{"formula": "NiCl2(10-14) with a single NiCl2 unit added", "case": "reaction Ni(NMe2)* + Cl* → NiCl(NMe2)(g) at the added Ni atom (originally bonded to 4 Cl), 1.44 nm² supercell", "xc": "RPBE//r²SCAN+rVV10", "remark": "not checked against measurements; its electronic state is in doubt", "energy required for desorption of the etch product [eV]": 0.20}
{"formula": "reaction Ni(tmeda)Cl2(g) + 1/2 N2H4(g) → Ni(s) + tmeda(g) + 1/2 N2(g) + 2 HCl(g)", "case": "tmeda: tetramethylethylenediamine", "xc": "r²SCAN+rVV10//rev-vdW-DF2", "remark": "this method missed its lab check, putting depositions too far uphill", "ΔE_el for the reaction [eV]": 1.38, "reaction free energy at 200 °C with each gas at 1 bar [eV]": -0.45, "reaction free energy at 300 °C with each gas at 1 bar [eV]": -0.76, "reaction free energy at 400 °C with each gas at 1 bar [eV]": -1.07}